First-principles data

Calculations on a neutral W vacancy (next to 6 Se) in W3VS4Se4 (space group P3m1) (36-atom cell) with rVV10 yield a N(E) within ~0.4 eV of E_F of 0.378 states/eV per atom, a degree of spin polarisation around E_F of -11.64 %, a total spin moment per cell of 2.671 μ_B and a max. atomic spin moment m_s of 0.801 μ_B.